According to r2SCAN+rVV10, a surface Si atom (bonded to 3 Si, and to C of the adsorbate; 1.4 Å below the adsorbate-free surface's top heavy atom) beside reacted AlEt3 (split into C4H10AlF (with F from the slab, on F) and C2H5 (on Si)) on 2×1-reconstructed Si(100) slab with both atoms of every dimer singly F-terminated (coverage 0.85 per nm²) (remark: other products may be lower) has a shortest bond length Si-Si of 2.35 Å, a longest bond length Si-Si of 2.41 Å and a bond length Si-C (to the adsorbate) of 1.89 Å.